Computed values

Q: What does ωB97M-V//ωB97X-D3(BJ) give for gaseous Si(NEt2)⁻ (anion of: (diethylamido)silicon) (remark: a ground state's spin is unsure; more diffuse functions might bind the anion more)?
A: The ground-state multiplicity is 3.

Q: What does harmonic transition-state theory on r²SCAN+rVV10//rev-vdW-DF2 give for O* + NH₂* → OH* + NH* on Al-terminated Al₃Ti(110) (remark: the same calculation in rev-vdW-DF2 missed its lab check on barriers)?
A: The log10(kf/s⁻¹) at 200 °C, per site at unit coverages is 5.0, the log10(kf/s⁻¹) at 300 °C, per site at unit coverages is 6.4, the log10(kf/s⁻¹) at 400 °C, per site at unit coverages is 7.3 and the log10 kb (s⁻¹ per site, unit coverages) at 300 °C is 11.0.